| formula | space group | theory | remark | formation energy [eV per atom] |
|---|---|---|---|---|
| Zn$_{2}$Sb | P6$_{3}$/mmc, hexagonal | MACE-MPA-0 (machine-learned potential) | - | 0.13 |
| MgHf$_{3}$As$_{4}$ | Pm-3m, cubic | DFT-PBEsol | - | -0.87 |
| BaPt$_{3}$Ga$_{2}$ | P6/mmm, hexagonal | DFT-HSE06 | doubtful: it includes the strain energy of another functional's geometry | -0.95 |
| CuAu-ordered GaAlN$_{2}$ | - | DFT-r2SCAN | - | -1.17 |